compound; symmetry; functional; formation enthalpy [eV/atom]
tetragonal InCo2Se3; I-4m2; DFT (r2SCAN); -0.38